- Ag<sub>2</sub>In<sub>2</sub>TeSe<sub>3</sub> (space group C2, #5): HSE06+D3 volume 28.2 A^3/atom